At the r2SCAN+rVV10 level, C20H14F2N2 [P2_1/c, #14] shows an electrons per atom (filled shells, C 2p) of 2.7, a band centre from the valence band top (filled shells, C 2p) of -5.34 eV, an electrons per atom (filled shells, H 1s) of 0.7, a band centre from the valence band top (filled shells, H 1s) of -6.31 eV, an electrons per atom (filled shells, N 2p) of 3.5 and a band centre from the valence band top (filled shells, N 2p) of -3.74 eV.
At the r2SCAN shifted to the HSE06 gap level, Sr2Zn2O2TeS [P3m1, #156] shows a calculated onset above band gap of 1.75 eV, an onset of direct absorption at 10 per μm of 3.99 eV, a direct absorption at 589 nm of 0.087 per μm and an efficiency of an ideal solar cell 0.5 μm thick by direct absorption of 3.6 %.